Relaxed structures from a DFT study of Bi on In's site in InAl3P4 (P-43m)

They can include metastable forms and reference structures, such as a clean host or a free molecule. Learned potentials proposed many of the starting structures, and made any amorphous part.

A periodic cell (Al18BiIn5P24, charge +2), relaxed in r2SCAN:
48
Lattice="-5.5794 -5.5794 5.5794 -5.5794 5.5794 5.5794 -5.5794 0 -11.1589" pbc="T T T"
Al -8.4 0.056 -8.336
P -7.033 1.465 -7.02
Al -8.327 -2.757 -5.621
In -5.578 -0.005 -5.559
Al -8.335 2.775 -5.526
P -9.658 -4.086 -4.092
P -12.611 -1.453 -4.124
P -7.043 -1.463 -4.115
P -9.698 1.444 -4.126
Al -11.187 -2.759 -2.755
Al -8.361 0 -2.783
Al -2.827 -0.045 -2.824
Al -11.103 2.774 -2.769
Al -5.579 2.778 -2.78
P -7.037 -4.116 -1.472
P -15.232 -1.488 -1.504
P -9.685 -1.469 -1.464
P -4.15 -1.447 -1.456
P -12.594 1.463 -1.465
P -7.04 1.457 -1.455
P -9.703 4.135 -1.443
Al -8.368 -2.807 -0.002
In -11.129 -0.001 -0.01
In -5.607 -0.002 0.003
Al -8.367 2.783 -0.002
P -12.584 -1.448 1.45
P -9.696 1.458 1.45
P -7.03 4.136 1.437
P -9.7 -4.119 1.464
P -7.05 -1.469 1.46
P -1.503 -1.487 1.497
P -4.141 1.462 1.459
Al -5.547 -2.759 2.75
Al -13.908 -0.045 2.817
Al -8.375 0 2.778
Al -11.155 2.78 2.775
Al -5.63 2.775 2.761
P -7.08 -4.084 4.085
P -9.693 -1.463 4.109
P -4.123 -1.454 4.119
P -7.038 1.448 4.118
In -11.158 -0.003 5.547
Al -8.401 2.775 5.521
Al -8.409 -2.756 5.616
In -5.58 0.014 5.573
Bi -5.581 5.578 5.576
P -9.703 1.464 7.013
Al -8.334 0.055 8.33

A periodic cell (Al18BiIn5P24), relaxed in r2SCAN with forces of up to 0.16 eV/Å left:
48
Lattice="-5.5794 -5.5794 5.5794 -5.5794 5.5794 5.5794 -5.5794 0 -11.1589" pbc="T T T"
P -7.025 1.424 -7.053
Al -8.346 -2.765 -5.583
In -5.569 -0.015 -5.606
Al -8.347 2.745 -5.585
P -7.02 -1.438 -4.13
P -9.71 1.445 -4.131
P -9.598 -4.017 -4.014
Al -11.168 -2.766 -2.771
Al -8.376 -0.005 -2.799
Al -2.832 -0.004 -2.834
Al -11.161 2.744 -2.762
Al -5.595 2.783 -2.801
P -4.126 -1.469 -1.472
P -9.712 -1.438 -1.45
P -7.046 1.45 -1.469
P -9.699 4.105 -1.467
P -7.026 -4.119 -1.438
P -12.626 1.428 -1.439
Al -8.381 -2.786 -0.01
In -11.17 -0.014 0.017
In -5.59 -0.013 -0.039
Al -8.378 2.773 -0.006
P -9.732 -4.117 1.422
P -7.05 -1.436 1.429
P -4.135 1.429 1.421
P -7.052 4.112 1.447
P -12.633 -1.467 1.453
P -9.715 1.449 1.452
Al -5.596 2.747 2.748
Al -5.594 -2.764 2.75
Al -13.926 -0.005 2.815
Al -8.381 -0.001 2.782
Al -2.829 -0.007 2.803
Al -11.166 2.783 2.782
P -7.171 -4.007 3.993
P -4.019 3.984 3.999
P -4.145 -1.469 4.128
P -9.733 -1.442 4.106
P -7.045 1.445 4.12
Al -8.413 -2.761 5.569
In -11.181 -0.015 5.581
In -5.584 -0.004 5.569
Al -8.414 2.745 5.57
Bi -5.597 5.561 5.57
P -7.03 -1.462 7.01
P -9.735 1.425 7.037
P -7.164 3.98 7.152
Al -8.352 -0.009 8.341

A periodic cell (Al18BiIn5P24, charge -2), relaxed in r2SCAN with forces of up to 0.14 eV/Å left:
48
Lattice="-5.5794 -5.5794 5.5794 -5.5794 5.5794 5.5794 -5.5794 0 -11.1589" pbc="T T T"
P -7.005 1.462 -7.03
Al -8.339 -2.682 -5.603
In -11.152 0.007 -5.576
In -5.527 0.026 -5.59
Al -8.381 2.82 -5.577
Bi -10.742 5.158 -5.166
P -6.988 -1.393 -4.132
P -9.704 1.462 -4.126
P -9.566 -3.832 -3.993
Al -5.59 -2.776 -2.789
Al -11.172 -2.689 -2.759
Al -8.375 0.005 -2.801
Al -2.733 0.081 -2.751
Al -11.158 2.824 -2.808
P -7.043 -4.122 -1.461
P -4.116 -1.438 -1.495
P -7.031 1.466 -1.458
P -9.697 4.13 -1.457
P -9.697 -1.397 -1.41
P -12.614 1.469 -1.439
Al -8.352 -2.77 0.001
In -11.181 0.018 0.031
In -5.566 -0.006 -0.027
Al -8.377 2.8 0.002
P -4.126 1.462 1.399
P -7.059 4.14 1.449
P -9.673 -4.096 1.464
P -12.616 -1.449 1.469
P -7.031 -1.424 1.451
P -9.708 1.471 1.467
P -1.693 -1.618 1.605
Al -14.011 0.014 2.728
Al -5.598 2.771 2.716
Al -11.142 -2.774 2.788
Al -5.626 -2.794 2.819
Al -8.37 0.021 2.79
Al -2.822 0.048 2.8
P -9.699 -1.435 4.121
P -4.143 -1.411 4.111
P -7.037 1.477 4.121
P -6.97 -4.133 4.185
Al -8.329 -2.791 5.533
In -11.182 0 5.571
Al -8.444 2.768 5.558
P -7.038 -1.41 7.019
P -9.762 1.453 7.025
Al -8.361 0.046 8.329
P -9.544 -1.621 9.464

A periodic cell (Al18BiIn5P24, charge -1, atomic moments summing to 0.3 μB), relaxed in r2SCAN with forces of up to 0.11 eV/Å left:
48
Lattice="-5.5794 -5.5794 5.5794 -5.5794 5.5794 5.5794 -5.5794 0 -11.1589" pbc="T T T"
P -7.011 1.421 -7.051
Al -8.355 -2.755 -5.583
In -5.558 -0.011 -5.601
Al -8.336 2.747 -5.585
P -9.642 -4.008 -4.061
P -7.02 -1.436 -4.132
P -9.712 1.451 -4.133
Al -11.165 -2.758 -2.779
Al -8.381 0 -2.804
Al -2.8 0.023 -2.802
Al -11.162 2.747 -2.753
Al -5.595 2.783 -2.801
P -7.041 -4.115 -1.451
P -4.115 -1.464 -1.477
P -7.048 1.454 -1.47
P -9.696 4.113 -1.475
P -9.713 -1.435 -1.45
P -12.627 1.424 -1.428
Al -8.38 -2.786 -0.008
In -11.173 -0.012 0.022
In -5.581 -0.01 -0.045
Al -8.379 2.775 -0.006
P -9.719 -4.115 1.435
P -7.043 -1.43 1.426
P -4.132 1.426 1.414
P -12.64 -1.461 1.459
P -9.715 1.453 1.455
P -7.057 4.117 1.456
Al -5.594 2.754 2.741
Al -5.593 -2.753 2.756
Al -13.958 0.025 2.783
Al -8.374 0.001 2.786
Al -2.829 -0.008 2.808
Al -11.166 2.784 2.783
P -7.13 -3.992 4.032
P -3.98 3.95 3.964
P -4.148 -1.452 4.13
P -9.735 -1.437 4.109
P -7.044 1.452 4.118
Al -8.407 -2.75 5.568
In -11.194 -0.011 5.577
In -5.589 -0.01 5.57
Al -8.418 2.749 5.572
Bi -5.609 5.398 5.559
P -7.032 -1.45 7.013
P -9.745 1.42 7.033
P -7.202 3.944 7.194
Al -8.353 -0.009 8.338

A periodic cell (Al18BiIn5P24, charge +1, atomic moments summing to 0.5 μB), relaxed in r2SCAN with forces of up to 0.11 eV/Å left:
48
Lattice="-5.5794 -5.5794 5.5794 -5.5794 5.5794 5.5794 -5.5794 0 -11.1589" pbc="T T T"
P -7.021 1.449 -7.036
Al -8.329 -2.751 -5.599
In -5.566 -0.006 -5.584
Al -8.332 2.76 -5.553
P -7.022 -1.441 -4.122
P -9.701 1.451 -4.125
P -9.612 -4.036 -4.04
Al -11.171 -2.752 -2.758
Al -13.914 0.028 -2.822
Al -8.362 0.004 -2.79
Al -2.827 -0.018 -2.831
Al -11.13 2.761 -2.759
Al -5.581 2.787 -2.79
P -4.126 -1.456 -1.465
P -9.693 -1.444 -1.452
P -7.036 1.46 -1.46
P -9.695 4.122 -1.455
P -7.024 -4.113 -1.447
P -12.606 1.447 -1.444
Al -8.367 -2.786 -0.002
In -11.144 -0.005 0.011
In -5.588 -0.004 -0.022
Al -8.367 2.783 -0.002
P -9.713 -4.113 1.441
P -7.041 -1.44 1.445
P -4.131 1.447 1.439
P -7.037 4.126 1.448
P -12.608 -1.452 1.456
P -1.547 -1.546 1.544
P -9.701 1.46 1.455
Al -5.567 -2.753 2.751
Al -13.909 -0.017 2.824
Al -8.374 0.005 2.784
Al -2.822 0.03 2.817
Al -11.157 2.787 2.782
Al -5.606 2.762 2.754
P -7.126 -4.036 4.035
P -4.13 -1.455 4.126
P -9.712 -1.445 4.114
P -7.035 1.451 4.121
Al -8.404 2.759 5.549
Al -8.407 -2.751 5.595
In -11.166 -0.005 5.573
In -5.576 0.009 5.574
Bi -5.578 5.575 5.576
P -7.024 -1.451 7.023
P -9.715 1.447 7.032
P -9.609 -1.547 9.61

A periodic cell (Al36BiIn11P48, charge +2), relaxed in r2SCAN:
96
Lattice="5.5794 11.1589 5.5794 5.5794 5.5794 -11.1589 -5.5794 11.1589 -5.5794" pbc="T T T"
P 1.516 18.242 -15.218
Al 2.802 11.151 -13.932
Al 0.053 13.915 -13.908
Al 2.835 16.685 -13.9
P 4.12 12.621 -12.614
P 1.457 15.283 -12.589
P 4.119 18.209 -12.615
P 4.116 23.761 -12.618
Bi 5.578 5.609 -11.158
In 0.002 11.176 -11.152
In 5.579 11.18 -11.155
In 5.578 16.736 -11.157
In 5.577 22.308 -11.158
Al 2.751 8.41 -11.107
Al 2.8 13.943 -11.141
In 0 16.749 -11.14
Al 2.781 19.524 -11.146
P 4.125 9.722 -9.699
P 1.458 12.619 -9.693
P 7.037 12.62 -9.698
P -1.45 15.286 -9.701
P 4.126 15.288 -9.7
P 1.456 18.197 -9.69
P 7.036 18.209 -9.699
P 4.125 20.859 -9.705
P 7.039 23.755 -9.695
Al -0.005 8.389 -8.354
Al -2.758 11.203 -8.396
Al 2.782 11.166 -8.354
Al 8.356 11.15 -8.379
Al 5.568 13.942 -8.373
Al 0.013 13.964 -8.368
Al 2.788 16.735 -8.364
Al 8.323 16.686 -8.411
Al 5.567 19.526 -8.361
Al 2.792 22.308 -8.375
Al 2.759 5.624 -8.333
Al 5.536 8.407 -8.326
P 9.636 18.251 -7.097
P 4.118 7.041 -7.019
P 1.455 9.706 -7.027
P 7.036 9.703 -7.029
P -1.444 12.622 -7.037
P 4.116 12.623 -7.034
P 1.455 15.292 -7.024
P 7.014 15.286 -7.029
P 4.11 18.202 -7.033
P 1.453 20.87 -7.036
P 7.029 20.862 -7.032
P 4.114 23.783 -7.045
Al 2.801 2.809 -5.58
In 0.003 5.597 -5.574
Al 2.787 8.384 -5.563
In 0.015 11.169 -5.576
In 5.572 11.171 -5.58
Al 8.329 13.914 -5.624
Al -2.753 13.985 -5.618
Al 2.787 13.954 -5.575
In -0.005 16.75 -5.583
In 5.561 16.752 -5.577
Al 2.782 19.539 -5.582
Al -2.752 8.336 -5.521
P 1.461 7.04 -4.118
P -1.433 9.704 -4.12
P 4.13 9.713 -4.121
P 1.464 12.617 -4.119
P 7.04 12.622 -4.114
P 9.668 15.238 -4.084
P -1.454 15.282 -4.12
P 4.121 15.292 -4.124
P 1.463 18.201 -4.116
P 7.019 18.201 -4.114
P 4.119 20.87 -4.123
Al 0.047 2.83 -2.824
Al 2.8 5.586 -2.794
Al 0.015 8.364 -2.775
Al 5.579 8.375 -2.789
Al 2.791 11.157 -2.788
Al 0.007 13.944 -2.794
Al 5.573 13.959 -2.795
Al 2.78 16.728 -2.784
Al -0.048 19.492 -2.826
P 1.456 4.142 -1.45
P 4.121 7.043 -1.46
P 4.123 12.623 -1.465
P 1.45 15.278 -1.451
P 7.032 15.29 -1.457
P 4.109 18.204 -1.463
P 1.493 20.815 -1.488
P 1.457 9.709 -1.45
Al 2.783 8.363 -0.007
In 5.579 11.172 -0.015
Al 2.795 13.947 -0.007
P 4.126 9.708 1.438
P 7.041 12.621 1.443
P 4.124 15.284 1.453

A periodic cell (Al36BiIn11P48), relaxed in r2SCAN:
96
Lattice="5.5794 11.1589 5.5794 5.5794 5.5794 -11.1589 -5.5794 11.1589 -5.5794" pbc="T T T"
Al -0.004 13.919 -13.915
P 1.451 15.284 -12.613
Al 2.768 8.396 -11.153
In 0.001 11.161 -11.164
Al 2.788 13.947 -11.158
In -0.005 16.745 -11.161
Al 2.789 19.528 -11.154
P 4.126 9.709 -9.704
P 1.459 12.611 -9.705
P -1.454 15.281 -9.707
P 4.129 15.278 -9.709
P 1.458 18.192 -9.7
P 4.128 20.864 -9.707
Al 0 8.37 -8.369
Al -2.754 11.159 -8.406
Al 2.788 11.157 -8.369
Al 0.004 13.945 -8.377
Al 5.58 13.945 -8.367
Al 2.793 16.729 -8.374
Al 5.579 19.526 -8.371
Al 2.786 22.306 -8.367
Al 2.753 5.578 -8.332
Al 5.576 8.401 -8.341
P 4.114 7.042 -7.04
P 1.455 9.702 -7.034
P 7.032 9.723 -7.013
P -1.461 12.623 -7.046
P 4.117 12.616 -7.039
P 1.459 15.273 -7.045
P 7.032 15.282 -7.029
P 4.119 18.195 -7.043
P 1.449 20.859 -7.032
P 7.027 20.871 -7.039
P 4.111 23.756 -7.02
Al 2.789 2.789 -5.58
In -0.005 5.581 -5.578
Al -2.756 8.341 -5.584
Al 2.782 8.364 -5.575
In -0.001 11.166 -5.586
In 5.559 11.162 -5.564
Al 2.789 13.946 -5.58
Al 8.334 13.918 -5.571
Al -2.761 13.981 -5.584
In 0.017 16.742 -5.601
In 5.579 16.747 -5.578
Al 2.794 19.529 -5.585
P 1.454 7.032 -4.121
P -1.453 9.705 -4.13
P 4.114 9.694 -4.122
P 1.459 12.612 -4.123
P 7.014 12.597 -4.109
P -1.432 15.303 -4.129
P 4.127 15.281 -4.13
P 1.471 18.177 -4.145
P 7.04 18.198 -4.117
P 4.143 20.858 -4.144
P -4.023 12.734 -4.024
P 9.575 15.171 -3.995
Al 0.007 2.817 -2.813
Al 2.791 5.578 -2.793
Al 0.001 8.368 -2.792
Al 5.579 8.367 -2.792
Al -2.771 11.155 -2.772
Al 2.785 11.15 -2.788
Al 0.005 13.949 -2.792
Al 5.574 13.949 -2.786
Al -2.787 16.735 -2.789
Al 2.792 16.728 -2.793
Al 0.008 19.498 -2.825
P 1.583 20.751 -1.584
P 1.457 4.129 -1.455
P -1.462 7.041 -1.463
P 4.121 7.037 -1.463
P 1.452 9.699 -1.451
P -1.45 12.62 -1.451
P 4.114 12.615 -1.461
P 1.454 15.284 -1.452
P -1.461 18.206 -1.461
P 4.139 18.178 -1.468
P 7.014 15.278 -1.435
In -0.002 5.588 -0.003
Al 2.792 8.366 0
In -0.002 11.159 -0.003
In 5.58 11.168 -0.002
Al 2.788 13.946 0
In 0.001 16.75 0
Bi 0.001 22.297 0.001
P 1.446 12.611 1.447
P 4.12 15.291 1.448
P 1.459 7.035 1.459
P 4.13 9.703 1.452
P 7.041 12.618 1.459
P 1.462 18.203 1.461
Al 2.771 11.151 2.771
Al 2.789 16.734 2.79
P 4.022 12.729 4.021

A periodic cell (Al36BiIn11P48, charge -1, atomic moments summing to 0.4 μB), relaxed in r2SCAN:
96
Lattice="5.5794 11.1589 5.5794 5.5794 5.5794 -11.1589 -5.5794 11.1589 -5.5794" pbc="T T T"
P 1.419 18.191 -15.317
Al 0.005 13.926 -13.883
P 1.468 15.298 -12.606
In 0.006 11.16 -11.162
Al 2.793 13.958 -11.152
In -0.003 16.757 -11.167
Al 2.789 19.538 -11.163
Al 2.778 8.422 -11.142
P 4.13 9.73 -9.693
P 1.459 12.621 -9.703
P -1.452 15.297 -9.708
P 4.134 15.287 -9.702
P 1.46 18.204 -9.7
P 4.128 20.87 -9.708
Al -0.002 8.377 -8.367
Al 5.602 8.363 -8.394
Al -2.729 11.183 -8.4
Al 2.792 11.17 -8.362
Al 0.006 13.96 -8.377
Al 5.591 13.964 -8.352
Al 2.797 16.742 -8.372
Al 5.585 19.533 -8.374
Al 2.786 22.313 -8.366
Al 2.756 5.603 -8.306
P 4.119 7.069 -7.029
P 1.451 9.718 -7.031
P 7.03 9.709 -7.036
P -1.451 12.648 -7.038
P 4.123 12.627 -7.032
P 1.464 15.284 -7.045
P 7.048 15.295 -7.018
P 4.127 18.203 -7.04
P 1.453 20.866 -7.027
P 7.028 20.883 -7.041
P 4.114 23.751 -7.011
Al 2.792 2.797 -5.581
In -0.003 5.58 -5.573
Al -2.726 8.348 -5.575
Al 2.781 8.381 -5.571
In -0.009 11.177 -5.582
In 5.567 11.152 -5.576
Al -2.817 13.942 -5.555
Al 2.793 13.955 -5.577
In 0.002 16.731 -5.591
In 5.587 16.754 -5.574
Al 2.792 19.526 -5.577
Al 8.369 13.954 -5.55
P 1.454 7.042 -4.119
P -1.449 9.719 -4.112
P 4.113 9.705 -4.114
P 1.457 12.624 -4.118
P 7.014 12.594 -4.119
P -1.458 15.289 -4.128
P 4.131 15.287 -4.126
P 1.459 18.173 -4.144
P 7.042 18.212 -4.112
P 4.145 20.866 -4.144
P 9.54 15.143 -3.886
Al 0.017 2.842 -2.8
Al -2.788 5.586 -2.788
Al 2.796 5.591 -2.786
Al 0.005 8.38 -2.786
Al 5.581 8.376 -2.785
Al -2.827 11.192 -2.825
Al 2.785 11.162 -2.781
Al 5.58 13.947 -2.787
Al -0.006 13.959 -2.79
Al -2.776 16.744 -2.775
Al 2.791 16.734 -2.792
Al 0.027 19.532 -2.791
P 1.69 20.722 -1.621
P 4.125 7.048 -1.455
P -1.458 7.052 -1.457
P -1.475 12.622 -1.474
P 4.117 12.623 -1.452
P 1.451 15.29 -1.45
P 4.149 18.173 -1.466
P 1.466 4.15 -1.449
P 1.456 9.708 -1.444
P 7.014 15.286 -1.434
P -1.449 18.219 -1.448
In 0.005 5.604 0.006
Al 2.804 8.385 0.013
In -0.017 11.175 -0.015
In 5.585 11.175 0.007
Al 2.784 13.953 0.007
In 0.006 16.762 0.007
P 1.441 12.611 1.442
P 4.118 15.303 1.45
P 1.469 7.053 1.471
P 4.14 9.716 1.467
P 7.046 12.632 1.463
P 1.466 18.221 1.466
Al 2.798 11.17 2.798
P 4.009 12.803 4.01
Bi 5.327 10.854 5.328

A periodic cell (Al36BiIn11P48, charge +1, atomic moments summing to 0.5 μB), relaxed in r2SCAN:
96
Lattice="5.5794 11.1589 5.5794 5.5794 5.5794 -11.1589 -5.5794 11.1589 -5.5794" pbc="T T T"
Al 0.026 13.917 -13.912
P 1.454 15.284 -12.601
In 0.002 11.169 -11.157
Al 2.795 13.945 -11.15
Al 2.757 8.406 -11.135
In -0.004 16.745 -11.148
Al 2.787 19.526 -11.149
P 4.128 9.713 -9.706
P 1.459 12.615 -9.699
P -1.456 15.282 -9.703
P 4.126 15.285 -9.704
P 1.457 18.194 -9.698
P 4.126 20.865 -9.706
Al 0 8.375 -8.365
Al -2.753 11.178 -8.403
Al 2.788 11.159 -8.365
Al 5.573 13.944 -8.372
Al 0.007 13.952 -8.374
Al 2.788 16.733 -8.37
Al 5.573 19.526 -8.371
Al 2.786 22.307 -8.37
Al 2.755 5.599 -8.332
Al 5.559 8.407 -8.333
P 4.119 7.041 -7.033
P 1.457 9.701 -7.036
P 7.038 9.714 -7.018
P -1.454 12.62 -7.04
P 4.117 12.619 -7.039
P 1.457 15.279 -7.036
P 7.023 15.284 -7.032
P 4.116 18.198 -7.043
P 1.452 20.862 -7.033
P 7.024 20.869 -7.04
P 4.112 23.77 -7.036
Al 2.794 2.795 -5.579
In 0.002 5.59 -5.577
Al -2.753 8.338 -5.553
Al 2.785 8.373 -5.573
In 0.012 11.166 -5.584
In 5.564 11.166 -5.574
Al 2.789 13.948 -5.579
Al 8.333 13.917 -5.6
Al -2.753 13.987 -5.6
In 0.007 16.745 -5.595
In 5.567 16.748 -5.58
Al 2.787 19.528 -5.586
P 1.46 7.036 -4.12
P -1.441 9.706 -4.126
P 4.123 9.7 -4.123
P 1.461 12.614 -4.122
P 7.03 12.609 -4.115
P -1.438 15.294 -4.122
P 4.125 15.282 -4.128
P 1.464 18.189 -4.129
P 7.033 18.197 -4.12
P 4.131 20.858 -4.136
P -4.038 12.701 -4.038
P 9.619 15.201 -4.038
Al 0.024 2.827 -2.822
Al -2.783 5.574 -2.783
Al 2.795 5.58 -2.792
Al 0.008 8.366 -2.784
Al 5.58 8.369 -2.791
Al -2.755 11.129 -2.755
Al 2.789 11.153 -2.792
Al 0.009 13.947 -2.792
Al 5.572 13.948 -2.792
Al 2.788 16.727 -2.793
Al -0.021 19.497 -2.826
P 1.454 4.133 -1.452
P -1.461 7.043 -1.461
P 4.121 7.04 -1.462
P 1.456 9.705 -1.454
P -1.454 12.625 -1.455
P 4.116 12.618 -1.463
P 1.454 15.285 -1.453
P -1.462 18.193 -1.462
P 4.123 18.191 -1.467
P 1.542 20.78 -1.54
P 7.023 15.278 -1.448
Bi -0.001 0.003 -0.001
In -0.001 5.598 -0.001
Al 2.786 8.364 -0.006
In -0.003 11.155 -0.003
In 5.579 11.169 -0.012
Al 2.788 13.945 -0.006
In -0.001 16.738 -0.001
P 4.127 9.705 1.442
P 4.12 15.289 1.444
P 1.459 7.04 1.46
P 1.451 12.618 1.451
P 7.039 12.618 1.454
P 1.461 18.189 1.461
Al 2.784 5.574 2.784
Al 2.757 11.128 2.756
P 4.035 12.705 4.035

A periodic cell (Al18BiIn5P24, charge +2), relaxed in HSE06:
48
Lattice="-5.5794 -5.5794 5.5794 -5.5794 5.5794 5.5794 -5.5794 0 -11.1589" pbc="T T T"
P -7.031 1.463 -7.022
Al -8.328 -2.754 -5.621
In -5.577 -0.007 -5.564
Al -8.332 2.77 -5.525
P -9.664 -4.09 -4.094
P -7.04 -1.46 -4.12
P -9.701 1.447 -4.126
Al -11.19 -2.753 -2.754
Al -8.361 0 -2.786
Al -2.829 -0.043 -2.827
Al -11.105 2.77 -2.763
Al -5.577 2.778 -2.783
P -7.034 -4.12 -1.464
P -15.239 -1.485 -1.495
P -9.688 -1.464 -1.463
P -4.144 -1.45 -1.459
P -12.598 1.46 -1.46
P -7.039 1.457 -1.457
P -9.701 4.133 -1.446
Al -8.368 -2.802 -0.002
In -11.131 -0.003 -0.006
In -5.603 -0.003 -0.004
Al -8.368 2.781 -0.002
P -7.033 4.135 1.439
P -9.702 -4.122 1.459
P -7.046 -1.462 1.456
P -1.493 -1.482 1.489
P -12.59 -1.448 1.452
P -9.697 1.456 1.451
P -4.141 1.46 1.455
Al -5.548 -2.755 2.747
Al -13.906 -0.043 2.821
Al -8.374 0 2.779
Al -2.82 0.059 2.82
Al -11.159 2.778 2.775
Al -5.632 2.771 2.757
P -7.073 -4.089 4.09
P -9.695 -1.462 4.113
P -4.121 -1.452 4.115
P -7.035 1.446 4.122
Al -8.402 2.771 5.521
Bi -5.577 -5.575 5.574
Al -8.409 -2.754 5.618
In -11.157 -0.007 5.554
In -5.576 0.009 5.574
P -7.035 -1.448 7.035
P -9.704 1.463 7.016
Al -8.337 0.058 8.332

A periodic cell (Al18BiIn5P24, charge +1, net moment 1 μB), relaxed in HSE06 with forces of up to 0.14 eV/Å left:
48
Lattice="-5.5794 -5.5794 5.5794 -5.5794 5.5794 5.5794 -5.5794 0 -11.1589" pbc="T T T"
P -9.703 -1.45 -7.033
P -7.028 1.449 -7.032
Al -8.337 -2.763 -5.599
In -5.568 -0.002 -5.579
Al -8.339 2.771 -5.554
P -9.642 -4.057 -4.063
P -7.03 -1.446 -4.126
P -9.701 1.45 -4.132
P -12.676 4.057 -4.058
Al -11.177 -2.76 -2.764
Al -13.922 0.03 -2.812
Al -8.366 0.004 -2.791
Al -2.816 -0.017 -2.817
Al -11.125 2.767 -2.766
Al -5.576 2.787 -2.789
P -7.033 -4.116 -1.454
P -4.131 -1.455 -1.462
P -9.699 -1.449 -1.458
P -7.035 1.459 -1.464
P -9.696 4.127 -1.451
P -12.6 1.451 -1.448
Al -8.368 -2.786 -0.002
In -11.142 -0.002 0.01
In -5.59 -0.002 -0.019
Al -8.367 2.78 -0.002
P -9.703 -4.117 1.448
P -4.135 1.452 1.443
P -7.039 4.129 1.445
P -12.603 -1.452 1.456
P -7.035 -1.449 1.45
P -9.7 1.46 1.458
Al -5.56 -2.761 2.759
Al -13.92 -0.017 2.811
Al -8.368 0.004 2.783
Al -2.814 0.029 2.806
Al -11.161 2.787 2.781
Al -5.611 2.768 2.759
P -7.097 -4.057 4.059
P -9.704 -1.447 4.117
P -7.036 1.452 4.125
P -4.057 4.054 4.051
Al -8.399 -2.761 5.595
In -11.166 -0.003 5.568
In -5.578 0.006 5.575
Al -8.396 2.771 5.551
Bi -5.578 5.576 5.575
P -7.032 -1.449 7.028
P -9.71 1.448 7.026

A periodic cell (Al18BiIn5P24), relaxed in HSE06:
48
Lattice="-5.5794 -5.5794 5.5794 -5.5794 5.5794 5.5794 -5.5794 0 -11.1589" pbc="T T T"
P -7.029 1.424 -7.051
Al -8.35 -2.769 -5.586
In -5.572 -0.013 -5.603
Al -8.351 2.75 -5.585
P -7.023 -1.442 -4.132
P -9.713 1.444 -4.135
P -9.611 -4.026 -4.027
Al -11.171 -2.77 -2.773
Al -8.378 -0.005 -2.802
Al -2.827 -0.003 -2.828
Al -11.16 2.75 -2.768
Al -5.593 2.782 -2.8
P -4.127 -1.468 -1.472
P -9.714 -1.441 -1.452
P -7.046 1.448 -1.471
P -9.702 4.109 -1.464
P -7.031 -4.119 -1.443
P -12.62 1.43 -1.44
Al -8.379 -2.785 -0.009
In -11.167 -0.014 0.018
In -5.589 -0.013 -0.038
Al -8.378 2.772 -0.007
P -9.728 -4.12 1.424
P -7.044 -1.439 1.432
P -4.137 1.43 1.424
P -7.053 4.112 1.446
P -12.631 -1.467 1.454
P -9.713 1.448 1.453
Al -5.591 -2.77 2.755
Al -13.933 -0.004 2.809
Al -8.38 -0.004 2.783
Al -2.825 -0.009 2.796
Al -11.167 2.783 2.781
Al -5.598 2.751 2.752
P -7.153 -4.023 4.01
P -4.035 3.998 4.013
P -4.146 -1.464 4.128
P -9.734 -1.444 4.112
P -7.046 1.445 4.118
Al -8.409 -2.768 5.569
In -11.184 -0.013 5.579
In -5.589 -0.003 5.569
Al -8.41 2.749 5.569
Bi -5.593 5.566 5.57
P -7.033 -1.462 7.012
P -9.732 1.423 7.034
P -7.145 3.996 7.131
Al -8.355 -0.008 8.346

A periodic cell (Al18BiIn5P24, charge -1, net moment 1 μB), relaxed in HSE06:
48
Lattice="-5.5794 -5.5794 5.5794 -5.5794 5.5794 5.5794 -5.5794 0 -11.1589" pbc="T T T"
P -7.011 1.423 -7.049
Al -8.364 -2.761 -5.579
In -5.557 -0.007 -5.599
Al -8.337 2.751 -5.582
P -9.67 -4.026 -4.087
P -7.019 -1.437 -4.135
P -9.716 1.447 -4.14
Al -11.163 -2.764 -2.785
Al -8.383 -0.002 -2.807
Al -2.786 0.029 -2.788
Al -11.157 2.751 -2.755
Al -5.593 2.784 -2.8
P -7.048 -4.118 -1.458
P -4.117 -1.46 -1.478
P -7.048 1.452 -1.472
P -9.694 4.117 -1.472
P -9.717 -1.435 -1.449
P -12.623 1.431 -1.428
Al -8.38 -2.786 -0.009
In -11.172 -0.009 0.023
In -5.579 -0.007 -0.045
Al -8.378 2.776 -0.006
P -9.713 -4.118 1.44
P -7.039 -1.43 1.423
P -4.134 1.433 1.415
P -12.637 -1.457 1.461
P -9.712 1.451 1.457
P -7.058 4.121 1.455
Al -5.597 2.76 2.747
Al -5.593 -2.755 2.762
Al -13.972 0.031 2.769
Al -8.37 -0.002 2.789
Al -2.822 -0.003 2.8
Al -11.167 2.785 2.782
P -3.984 3.953 3.972
P -7.105 -4.001 4.054
P -9.737 -1.436 4.113
P -4.14 -1.449 4.124
P -7.041 1.449 4.123
Bi -5.618 5.373 5.55
Al -8.399 -2.753 5.566
In -11.198 -0.007 5.575
In -5.591 -0.019 5.57
Al -8.415 2.755 5.57
P -7.039 -1.449 7.021
P -9.747 1.423 7.03
P -7.194 3.946 7.188
Al -8.358 -0.002 8.346

A periodic cell (Al18BiIn5P24, charge -2), relaxed in HSE06:
48
Lattice="-5.5794 -5.5794 5.5794 -5.5794 5.5794 5.5794 -5.5794 0 -11.1589" pbc="T T T"
P -7.015 1.464 -7.024
Al -8.344 -2.692 -5.611
In -11.153 0.002 -5.578
In -5.532 0.03 -5.596
Al -8.391 2.828 -5.572
Bi -10.728 5.149 -5.151
P -6.989 -1.402 -4.139
P -9.702 1.456 -4.128
P -9.571 -3.835 -3.996
Al -5.592 -2.776 -2.784
Al -11.183 -2.697 -2.764
Al -8.375 -0.001 -2.804
Al -11.149 2.831 -2.817
Al -2.725 0.095 -2.74
P -7.05 -4.127 -1.464
P -4.115 -1.431 -1.496
P -7.033 1.467 -1.465
P -9.691 4.126 -1.45
P -9.706 -1.402 -1.414
P -12.601 1.473 -1.441
Al -8.353 -2.769 -0.002
In -11.18 0.019 0.034
In -5.566 0.003 -0.032
Al -8.371 2.799 0.007
P -7.025 -1.421 1.445
P -4.126 1.471 1.396
P -9.673 -4.101 1.459
P -12.613 -1.452 1.473
P -9.707 1.472 1.471
P -7.061 4.148 1.455
P -1.679 -1.609 1.596
Al -14.021 0.01 2.719
Al -5.6 2.775 2.723
Al -11.137 -2.773 2.787
Al -5.638 -2.802 2.826
Al -8.369 0.015 2.791
Al -2.82 0.05 2.793
P -9.703 -1.43 4.131
P -4.145 -1.413 4.101
P -7.036 1.471 4.124
P -6.953 -4.149 4.198
Al -8.32 -2.802 5.518
In -11.185 0.011 5.575
Al -8.438 2.773 5.558
P -7.049 -1.413 7.015
P -9.76 1.46 7.029
Al -8.361 0.05 8.338
P -9.554 -1.612 9.473
